With r2SCAN+SOC, we obtain for Cu₂CdSiSe₄ (space group Pmn2₁) (remark: The undoped crystal's own electrons and holes change the coefficient by 10 μV/K or more up to 10¹⁸ per cm³ at 900 K, and the second set's often at heavier doping and lower temperature too. Those values hang on the gap, and on giving electrons and holes the same relaxation time. r2SCAN usually makes a gap too narrow. HSE06 gives these bands a gap of 1.53 eV) an undoped conductivity σ along lattice vector a divided by scattering time τ at 600 K of 0.0024 ×10¹⁸ per Ω m s, an undoped conductivity σ along lattice vector a divided by scattering time τ at 900 K of 0.059 ×10¹⁸ per Ω m s, an intrinsic electrical conductivity in the b direction divided by the relaxation time at 600 K of 0.0018 ×10¹⁸ per Ω m s, an intrinsic electrical conductivity in the b direction divided by the relaxation time at 900 K of 0.045 ×10¹⁸ per Ω m s, an intrinsic c-axis conductivity normalised by the relaxation time τ at 600 K of 0.0021 ×10¹⁸ per Ω m s and an intrinsic c-axis conductivity normalised by the relaxation time τ at 900 K of 0.053 ×10¹⁸ per Ω m s. Calculations on BaP₁₀ (space group Cmc2₁) with r2SCAN+SOC yield a σ/τ at zero doping and T = 900 K of 0.0015 ×10¹⁸ per Ω m s. Calculations on BaZn₂Sb₂ (space group Pnma) with HSE06+SOC yield an undoped conductivity σ along lattice vector a divided by scattering time τ at 300 K of 0.57 ×10¹⁸ per Ω m s, an undoped conductivity σ along lattice vector a divided by scattering time τ at 600 K of 1.7 ×10¹⁸ per Ω m s, an undoped conductivity σ along lattice vector a divided by scattering time τ at 900 K of 3.0 ×10¹⁸ per Ω m s, an intrinsic electrical conductivity in the b direction divided by the relaxation time at 300 K of 0.95 ×10¹⁸ per Ω m s, an intrinsic electrical conductivity in the b direction divided by the relaxation time at 600 K of 3.4 ×10¹⁸ per Ω m s and an intrinsic electrical conductivity in the b direction divided by the relaxation time at 900 K of 7.0 ×10¹⁸ per Ω m s. Calculations on β-CdP2 (space group P43212) with r2SCAN+SOC yield an undoped conductivity σ along lattice vector a divided by scattering time τ at 900 K of 0.00052 ×10¹⁸ per Ω m s. Calculations on Sr5P4 (space group Cmce) with r2SCAN+SOC (remark: The undoped crystal's own electrons and holes change the coefficient by 10 μV/K or more up to 10¹⁸ per cm³ at 900 K, and the second set's often at heavier doping and lower temperature too. Those values hang on the gap, and on giving electrons and holes the same relaxation time. r2SCAN usually makes a gap too narrow. HSE06 gives these bands a gap of 1.49 eV) yield an undoped conductivity σ along lattice vector a divided by scattering time τ at 600 K of 2.7e-05 ×10¹⁸ per Ω m s, an undoped conductivity σ along lattice vector a divided by scattering time τ at 900 K of 0.0012 ×10¹⁸ per Ω m s, an intrinsic electrical conductivity in the b direction divided by the relaxation time at 600 K of 0.00069 ×10¹⁸ per Ω m s, an intrinsic electrical conductivity in the b direction divided by the relaxation time at 900 K of 0.033 ×10¹⁸ per Ω m s, an intrinsic c-axis conductivity normalised by the relaxation time τ at 600 K of 0.0010 ×10¹⁸ per Ω m s and an intrinsic c-axis conductivity normalised by the relaxation time τ at 900 K of 0.046 ×10¹⁸ per Ω m s. With HSE06+SOC, we obtain for Ge₂Sb₂Se₅ (space group P-3m1) an undoped conductivity σ along lattice vector a divided by scattering time τ at 300 K of 5.7 ×10¹⁸ per Ω m s, an undoped conductivity σ along lattice vector a divided by scattering time τ at 600 K of 12 ×10¹⁸ per Ω m s, an undoped conductivity σ along lattice vector a divided by scattering time τ at 900 K of 18 ×10¹⁸ per Ω m s, an intrinsic c-axis conductivity normalised by the relaxation time τ at 300 K of 4.2 ×10¹⁸ per Ω m s, an intrinsic c-axis conductivity normalised by the relaxation time τ at 600 K of 7.6 ×10¹⁸ per Ω m s and an intrinsic c-axis conductivity normalised by the relaxation time τ at 900 K of 10 ×10¹⁸ per Ω m s. With HSE06+SOC, we obtain for BaAgBiTe₃ (space group P2₁/m) a σ/τ at zero doping and T = 300 K of 0.00013 ×10¹⁸ per Ω m s, a σ/τ at zero doping and T = 600 K of 0.054 ×10¹⁸ per Ω m s and a σ/τ at zero doping and T = 900 K of 0.44 ×10¹⁸ per Ω m s. Calculations on Cu₂HgSnSe₃S (space group Cm) with r2SCAN+SOC (remark: The undoped crystal's own electrons and holes change the coefficient by 10 μV/K or more up to 10¹⁹ per cm³ at 300 K, up to 10²⁰ at 600 K and up to 10²⁰ at 900 K, and the second set's often at heavier doping and lower temperature too. Those values, of which some even have their sign reversed, hang on the gap, and on giving electrons and holes the same relaxation time. r2SCAN can close a real gap. HSE06 gives these bands a gap of 0.40 eV) yield a ratio of electrical conductivity to relaxation time along the highest-conductivity axis at 300 K without doping of 0.90 ×10¹⁸ per Ω m s, a ratio of electrical conductivity to relaxation time along the highest-conductivity axis at 600 K without doping of 2.5 ×10¹⁸ per Ω m s, a ratio of electrical conductivity to relaxation time along the highest-conductivity axis at 900 K without doping of 4.9 ×10¹⁸ per Ω m s, a relaxation-time-normalized conductivity at 300 K (undoped, second-highest principal value) of 0.69 ×10¹⁸ per Ω m s, a relaxation-time-normalized conductivity at 600 K (undoped, second-highest principal value) of 2.1 ×10¹⁸ per Ω m s and a relaxation-time-normalized conductivity at 900 K (undoped, second-highest principal value) of 4.5 ×10¹⁸ per Ω m s. With HSE06+SOC, we obtain for CaYCuTe2Se (space group Cmcm) an undoped conductivity σ along lattice vector a divided by scattering time τ at 600 K of 0.00024 ×10¹⁸ per Ω m s, an undoped conductivity σ along lattice vector a divided by scattering time τ at 900 K of 0.012 ×10¹⁸ per Ω m s, an intrinsic electrical conductivity in the b direction divided by the relaxation time at 600 K of 0.00013 ×10¹⁸ per Ω m s, an intrinsic electrical conductivity in the b direction divided by the relaxation time at 900 K of 0.0067 ×10¹⁸ per Ω m s, an intrinsic c-axis conductivity normalised by the relaxation time τ at 600 K of 0.00014 ×10¹⁸ per Ω m s and an intrinsic c-axis conductivity normalised by the relaxation time τ at 900 K of 0.0057 ×10¹⁸ per Ω m s. Calculations on BaYAuTeSe₂ (space group Cmcm) with r2SCAN+SOC (remark: The undoped crystal's own electrons and holes change the coefficient by 10 μV/K or more up to 10¹⁸ per cm³ at 900 K, and the second set's often at heavier doping and lower temperature too. Those values hang on the gap, and on giving electrons and holes the same relaxation time. r2SCAN usually makes a gap too narrow. HSE06 gives these bands a gap of 1.43 eV) yield a σ/τ at zero doping and T = 600 K of 0.00017 ×10¹⁸ per Ω m s and a σ/τ at zero doping and T = 900 K of 0.0099 ×10¹⁸ per Ω m s. Calculations on Ba₂HfS₄ (space group I4/mmm) with HSE06+SOC yield an undoped conductivity σ along lattice vector a divided by scattering time τ at 900 K of 0.0011 ×10¹⁸ per Ω m s and an intrinsic c-axis conductivity normalised by the relaxation time τ at 900 K of 0.00018 ×10¹⁸ per Ω m s. With HSE06+SOC, we obtain for SrAl2H2 (space group P-3m1) a σ/τ at zero doping and T = 300 K of 21 ×10¹⁸ per Ω m s, a σ/τ at zero doping and T = 600 K of 24 ×10¹⁸ per Ω m s and a σ/τ at zero doping and T = 900 K of 28 ×10¹⁸ per Ω m s. With HSE06+SOC, we obtain for Bi₄TeS₅ (space group C2/m) a ratio of electrical conductivity to relaxation time along the highest-conductivity axis at 300 K without doping of 0.0095 ×10¹⁸ per Ω m s, a ratio of electrical conductivity to relaxation time along the highest-conductivity axis at 600 K without doping of 0.70 ×10¹⁸ per Ω m s, a ratio of electrical conductivity to relaxation time along the highest-conductivity axis at 900 K without doping of 3.6 ×10¹⁸ per Ω m s, a relaxation-time-normalized conductivity at 300 K (undoped, second-highest principal value) of 0.0046 ×10¹⁸ per Ω m s, a relaxation-time-normalized conductivity at 600 K (undoped, second-highest principal value) of 0.47 ×10¹⁸ per Ω m s and a relaxation-time-normalized conductivity at 900 K (undoped, second-highest principal value) of 2.8 ×10¹⁸ per Ω m s. Calculations on rock-salt GeSe (space group Fm-3m) with HSE06+SOC yield a σ/τ at zero doping and T = 300 K of 0.11 ×10¹⁸ per Ω m s, a σ/τ at zero doping and T = 600 K of 1.2 ×10¹⁸ per Ω m s and a σ/τ at zero doping and T = 900 K of 3.5 ×10¹⁸ per Ω m s. Calculations on Hf₂Se₃S (space group P-3m1) with HSE06+SOC yield a σ/τ at zero doping and T = 600 K of 0.00025 ×10¹⁸ per Ω m s and a σ/τ at zero doping and T = 900 K of 0.016 ×10¹⁸ per Ω m s. Calculations on SrAgTeF (space group P4/nmm) with r2SCAN+SOC yield a σ/τ at zero doping and T = 900 K of 0.00017 ×10¹⁸ per Ω m s. Calculations on Ta₃SBr₇ (space group Cm) with HSE06+SOC yield a ratio of electrical conductivity to relaxation time along the highest-conductivity axis at 900 K without doping of 0.00077 ×10¹⁸ per Ω m s, a relaxation-time-normalized conductivity at 900 K (undoped, second-highest principal value) of 0.00047 ×10¹⁸ per Ω m s and a σ/τ (no doping, third principal direction, T = 900 K) of 0.00029 ×10¹⁸ per Ω m s. Calculations on Cu₃P (space group P6₃cm) with r2SCAN+SOC (remark: The undoped crystal's own electrons and holes change the coefficient by 10 μV/K or more up to 10²¹ per cm³ at 300 K, up to 10²¹ at 600 K and up to 10²¹ at 900 K, and the second set's often at heavier doping and lower temperature too. Those values hang on the overlap, and on giving electrons and holes the same relaxation time. r2SCAN can close a real gap) yield a σ/τ at zero doping and T = 300 K of 84 ×10¹⁸ per Ω m s, a σ/τ at zero doping and T = 600 K of 88 ×10¹⁸ per Ω m s and a σ/τ at zero doping and T = 900 K of 98 ×10¹⁸ per Ω m s. Calculations on YMgInS4 (space group Imma) with HSE06+SOC yield an undoped conductivity σ along lattice vector a divided by scattering time τ at 900 K of 0.00018 ×10¹⁸ per Ω m s, an intrinsic electrical conductivity in the b direction divided by the relaxation time at 900 K of 0.00016 ×10¹⁸ per Ω m s and an intrinsic c-axis conductivity normalised by the relaxation time τ at 900 K of 0.00017 ×10¹⁸ per Ω m s. With r2SCAN+SOC, we obtain for Ba₅BiSbO₂ (space group P4/mmm) (remark: The undoped crystal's own electrons and holes change the coefficient by 10 μV/K or more up to 10¹⁸ per cm³ at 600 K and up to 10¹⁹ at 900 K, and the second set's often at heavier doping and lower temperature too. Those values, of which some even have their sign reversed, hang on the gap, and on giving electrons and holes the same relaxation time. r2SCAN usually makes a gap too narrow. HSE06 gives these bands a gap of 0.52 eV) a σ/τ at zero doping and T = 300 K of 0.0014 ×10¹⁸ per Ω m s, a σ/τ at zero doping and T = 600 K of 0.092 ×10¹⁸ per Ω m s and a σ/τ at zero doping and T = 900 K of 0.50 ×10¹⁸ per Ω m s. Calculations on LiYGa₄ (space group P-6m2) with r2SCAN+SOC (remark: The undoped crystal's own electrons and holes change the coefficient by 10 μV/K or more up to 10²⁰ per cm³ at 300 K, up to 10²⁰ at 600 K and up to 10²⁰ at 900 K, and the second set's often at heavier doping and lower temperature too. Those values, of which some even have their sign reversed, hang on the overlap, and on giving electrons and holes the same relaxation time. r2SCAN can close a real gap. HSE06 gives these bands no gap) yield an undoped conductivity σ along lattice vector a divided by scattering time τ at 300 K of 69 ×10¹⁸ per Ω m s, an undoped conductivity σ along lattice vector a divided by scattering time τ at 600 K of 72 ×10¹⁸ per Ω m s, an undoped conductivity σ along lattice vector a divided by scattering time τ at 900 K of 79 ×10¹⁸ per Ω m s, an intrinsic c-axis conductivity normalised by the relaxation time τ at 300 K of 56 ×10¹⁸ per Ω m s, an intrinsic c-axis conductivity normalised by the relaxation time τ at 600 K of 57 ×10¹⁸ per Ω m s and an intrinsic c-axis conductivity normalised by the relaxation time τ at 900 K of 60 ×10¹⁸ per Ω m s. With HSE06+SOC, we obtain for monoclinic SiAs a σ/τ at zero doping and T = 900 K of 0.0012 ×10¹⁸ per Ω m s. Calculations on CaLaON (space group P4/mmm) with HSE06+SOC yield an undoped conductivity σ along lattice vector a divided by scattering time τ at 600 K of 0.00094 ×10¹⁸ per Ω m s, an undoped conductivity σ along lattice vector a divided by scattering time τ at 900 K of 0.033 ×10¹⁸ per Ω m s, an intrinsic c-axis conductivity normalised by the relaxation time τ at 600 K of 0.00015 ×10¹⁸ per Ω m s and an intrinsic c-axis conductivity normalised by the relaxation time τ at 900 K of 0.0054 ×10¹⁸ per Ω m s. With HSE06+SOC, we obtain for rucklidgeite (PbBi₂Te₄) (space group R-3m) an undoped conductivity σ along lattice vector a divided by scattering time τ at 300 K of 0.39 ×10¹⁸ per Ω m s, an undoped conductivity σ along lattice vector a divided by scattering time τ at 600 K of 2.6 ×10¹⁸ per Ω m s, an undoped conductivity σ along lattice vector a divided by scattering time τ at 900 K of 5.9 ×10¹⁸ per Ω m s, an intrinsic c-axis conductivity normalised by the relaxation time τ at 300 K of 0.047 ×10¹⁸ per Ω m s, an intrinsic c-axis conductivity normalised by the relaxation time τ at 600 K of 0.43 ×10¹⁸ per Ω m s and an intrinsic c-axis conductivity normalised by the relaxation time τ at 900 K of 1.2 ×10¹⁸ per Ω m s. With r2SCAN+SOC, we obtain for CdZnSeS (space group P3m1) an undoped conductivity σ along lattice vector a divided by scattering time τ at 900 K of 0.00020 ×10¹⁸ per Ω m s and an intrinsic c-axis conductivity normalised by the relaxation time τ at 900 K of 0.00021 ×10¹⁸ per Ω m s. With r2SCAN+SOC, we obtain for Ba₃CaGe₂ (space group Ibam) (remark: The undoped crystal's own electrons and holes change the coefficient by 10 μV/K or more up to 10¹⁸ per cm³ at 300 K, up to 10¹⁹ at 600 K and up to 10²⁰ at 900 K, and the second set's often at heavier doping and lower temperature too. Those values, of which some even have their sign reversed, hang on the gap, and on giving electrons and holes the same relaxation time. r2SCAN usually makes a gap too narrow. HSE06 gives these bands a gap of 0.33 eV) a σ/τ at zero doping and T = 300 K of 0.047 ×10¹⁸ per Ω m s, a σ/τ at zero doping and T = 600 K of 0.59 ×10¹⁸ per Ω m s and a σ/τ at zero doping and T = 900 K of 1.8 ×10¹⁸ per Ω m s. With r2SCAN+SOC, we obtain for Na3AgO2 (space group Ibam) a σ/τ at zero doping and T = 900 K of 0.00048 ×10¹⁸ per Ω m s. With r2SCAN+SOC, we obtain for K₂PdBr₄ (space group P4/mmm) (remark: The undoped crystal's own electrons and holes change the coefficient by 10 μV/K or more up to 10¹⁸ per cm³ at 900 K, and the second set's often at heavier doping and lower temperature too. Those values hang on the gap, and on giving electrons and holes the same relaxation time. r2SCAN usually makes a gap too narrow. HSE06 gives these bands a gap of 2.42 eV) an undoped conductivity σ along lattice vector a divided by scattering time τ at 900 K of 0.0068 ×10¹⁸ per Ω m s and an intrinsic c-axis conductivity normalised by the relaxation time τ at 900 K of 0.0019 ×10¹⁸ per Ω m s. Calculations on KSb₂ (space group C2/m) with r2SCAN+SOC (remark: The undoped crystal's own electrons and holes change the coefficient by 10 μV/K or more up to 10¹⁹ per cm³ at 600 K and up to 10²⁰ at 900 K, and the second set's often at heavier doping and lower temperature too. Those values, of which some even have their sign reversed, hang on the gap, and on giving electrons and holes the same relaxation time. r2SCAN usually makes a gap too narrow. HSE06 gives these bands a gap of 0.64 eV) yield a ratio of electrical conductivity to relaxation time along the highest-conductivity axis at 300 K without doping of 0.0014 ×10¹⁸ per Ω m s, a ratio of electrical conductivity to relaxation time along the highest-conductivity axis at 600 K without doping of 0.29 ×10¹⁸ per Ω m s, a ratio of electrical conductivity to relaxation time along the highest-conductivity axis at 900 K without doping of 2.1 ×10¹⁸ per Ω m s, a relaxation-time-normalized conductivity at 300 K (undoped, second-highest principal value) of 0.00042 ×10¹⁸ per Ω m s, a relaxation-time-normalized conductivity at 600 K (undoped, second-highest principal value) of 0.079 ×10¹⁸ per Ω m s and a relaxation-time-normalized conductivity at 900 K (undoped, second-highest principal value) of 0.51 ×10¹⁸ per Ω m s. Calculations on HgAsP (space group P3m1) with r2SCAN+SOC (remark: The undoped crystal's own electrons and holes change the coefficient by 10 μV/K or more up to 10¹⁹ per cm³ at 600 K and up to 10¹⁹ at 900 K, and the second set's often at heavier doping and lower temperature too. Those values, of which some even have their sign reversed, hang on the gap, and on giving electrons and holes the same relaxation time. r2SCAN usually makes a gap too narrow. HSE06 gives these bands a gap of 0.61 eV) yield an undoped conductivity σ along lattice vector a divided by scattering time τ at 300 K of 0.00089 ×10¹⁸ per Ω m s, an undoped conductivity σ along lattice vector a divided by scattering time τ at 600 K of 0.19 ×10¹⁸ per Ω m s, an undoped conductivity σ along lattice vector a divided by scattering time τ at 900 K of 1.4 ×10¹⁸ per Ω m s, an intrinsic c-axis conductivity normalised by the relaxation time τ at 300 K of 0.0013 ×10¹⁸ per Ω m s, an intrinsic c-axis conductivity normalised by the relaxation time τ at 600 K of 0.27 ×10¹⁸ per Ω m s and an intrinsic c-axis conductivity normalised by the relaxation time τ at 900 K of 2.1 ×10¹⁸ per Ω m s. Calculations on Rh(SO₄)F (space group P-1) with r2SCAN+SOC (remark: The undoped crystal's own electrons and holes change the coefficient by 10 μV/K or more up to 10¹⁸ per cm³ at 900 K, and the second set's often at heavier doping and lower temperature too. Those values hang on the gap, and on giving electrons and holes the same relaxation time. r2SCAN usually makes a gap too narrow. HSE06 gives these bands a gap of 3.23 eV) yield a ratio of electrical conductivity to relaxation time along the highest-conductivity axis at 900 K without doping of 0.0023 ×10¹⁸ per Ω m s, a relaxation-time-normalized conductivity at 900 K (undoped, second-highest principal value) of 0.00048 ×10¹⁸ per Ω m s and a σ/τ (no doping, third principal direction, T = 900 K) of 0.00020 ×10¹⁸ per Ω m s. Calculations on half-Heusler TaPtGa with r2SCAN+SOC (remark: The undoped crystal's own electrons and holes change the coefficient by 10 μV/K or more up to 10¹⁸ per cm³ at 900 K, and the second set's often at heavier doping and lower temperature too. Those values hang on the gap, and on giving electrons and holes the same relaxation time. HSE06 gives these bands a gap of 1.49 eV) yield a σ/τ at zero doping and T = 600 K of 0.00030 ×10¹⁸ per Ω m s and a σ/τ at zero doping and T = 900 K of 0.019 ×10¹⁸ per Ω m s.